Computed values

Crystal & System & Theory & Remark & Total energy referenced to the bulk rutile structure (space group P42/mnm) [meV per cation] \\
\hline
a free-standing (110) film of 2 cation layers cut from rutile (P42/mnm) TiO2 & bare & HSE06 on r2SCAN+rVV10 geometries & not checked against measurements; these methods wrongly put other TiO2 phases below rutile & 226.6 \\